Task: estimate the learned potential, on a structure that it relaxed and DFT didn't result for the (001) surface of Sc3NiC4 (Immm).
Answer: nitrogen adsorption energy predicted by a machine-learning interatomic potential on a structure optimised by the potential rather than by DFT -0.72 eV